Computed values

[DFT-LDA] Ti2CN (Cmmm): mean density of states in a window of roughly ±0.4 eV centred on E_F = 0.319 states/eV per atom
[DFT (PBEsol)] CuAl6 (C2/m), neutral copper monovacancy, 35 atoms per supercell: mean density of states in a window of roughly ±0.4 eV centred on E_F = 0.405 states/eV per atom
[revPBE] TaNbP2 (Cm): mean density of states in a window of roughly ±0.4 eV centred on E_F = 0.222 states/eV per atom
[rev-vdW-DF2] TaW3S6Te2 (P3m1) (remark: doubtful): mean density of states in a window of roughly ±0.4 eV centred on E_F = 0.259 states/eV per atom
[DFT-LDA] CoPd2NiGe4 (Pm), substitutional gallium on the germanium site (site 1 of 4), doped with 6.25% gallium: mean density of states in a window of roughly ±0.4 eV centred on E_F = 0.339 states/eV per atom
[DFT (PBE)] Ti4NbAl2C3 (R3m): mean density of states in a window of roughly ±0.4 eV centred on E_F = 0.346 states/eV per atom
[DFT (PBEsol)] PtNi2CuAl6 (P3m1), substitutional tin on the aluminum site (next to 6 Ni), sublattice concentration 1/18: mean density of states in a window of roughly ±0.4 eV centred on E_F = 0.215 states/eV per atom
[DFT (PBEsol)] ThIr (Cmcm), Zn substituting for Ir, 1 in 12 (remark: doubtful: the average over energy may be far from the value at the Fermi level itself, and can even change the other way): mean density of states in a window of roughly ±0.4 eV centred on E_F = 0.620 states/eV per atom
[r2SCAN meta-GGA] yuanjiangite (AuSn): mean density of states in a window of roughly ±0.4 eV centred on E_F = 0.325 states/eV per atom
[optB88-vdW] WMoN2 (Pmc21), neutral molybdenum monovacancy, 32 atoms per supercell: mean density of states in a window of roughly ±0.4 eV centred on E_F = 0.385 states/eV per atom
[LDA (VWN)] Pb3C2Ge (P3m1), substitutional boron on the carbon site (site 2 of 2), doped with 25% boron: mean density of states in a window of roughly ±0.4 eV centred on E_F = 0.250 states/eV per atom
[DFT (PBEsol)] Ti2PtNiSi2 (Pmn21), neutral Ni-on-Si antisite (next to 1 Ni, 3 Pt and 5 Ti), 24-atom cell: mean density of states in a window of roughly ±0.4 eV centred on E_F = 0.653 states/eV per atom
[GFN1-xTB (tight binding)] Si4CGe3 (Amm2), neutral Ge interstitial, 32-atom cell: mean density of states in a window of roughly ±0.4 eV centred on E_F = 0.101 states/eV per atom
[PBE+D3(BJ)] BiScSTe2 (R3m), neutral bismuth monovacancy (site 1 of 2), 30 atoms per supercell: mean density of states in a window of roughly ±0.4 eV centred on E_F = 0.260 states/eV per atom
[r2SCAN meta-GGA] Pt4GeSi (C2/m), neutral platinum antisite on the silicon site, 24 atoms per supercell: mean density of states in a window of roughly ±0.4 eV centred on E_F = 0.365 states/eV per atom
[WC] WMoC2 (Pmm2), neutral tungsten monovacancy, 32 atoms per supercell: mean density of states in a window of roughly ±0.4 eV centred on E_F = 0.310 states/eV per atom
[r2SCAN+D3(BJ)] TaMoS3Se (P3m1), substitutional arsenic on the sulfur site (site 2 of 3), doped with 16.7% arsenic (remark: doubtful): mean density of states in a window of roughly ±0.4 eV centred on E_F = 0.520 states/eV per atom
[MS2] BaMg4Si3 (P4/mmm): mean density of states in a window of roughly ±0.4 eV centred on E_F = 0.125 states/eV per atom
[r2SCAN meta-GGA] Al3N2P (P3m1), Cd substituting for Al (next to 1 N), 8.33% Cd: mean density of states in a window of roughly ±0.4 eV centred on E_F = 0.126 states/eV per atom
[DFT (PBE)] Mo3C2P (R32), neutral molybdenum monovacancy, 24 atoms per supercell: mean density of states in a window of roughly ±0.4 eV centred on E_F = 0.397 states/eV per atom
[DFT (PBEsol)] CoNiH2 (P4/mmm): mean density of states in a window of roughly ±0.4 eV centred on E_F = 0.759 states/eV per atom, spin polarization near E_F = -53.80 %, maximum local spin moment = 1.003 Bohr magnetons, E_mix (ref. NiH and CoH, both Fm-3m) = 38.81 meV per atom
[LAK] Al3Ag (Pm-3m): mean density of states in a window of roughly ±0.4 eV centred on E_F = 0.359 states/eV per atom
[r2SCAN meta-GGA] MoGeSi (Pmn21), neutral germanium monovacancy (8-fold site), 24 atoms per supercell: mean density of states in a window of roughly ±0.4 eV centred on E_F = 0.344 states/eV per atom
[revTPSS] ZrMo2 Laves phase, substitutional hafnium on the zirconium site, sublattice concentration 1/8: mean density of states in a window of roughly ±0.4 eV centred on E_F = 0.619 states/eV per atom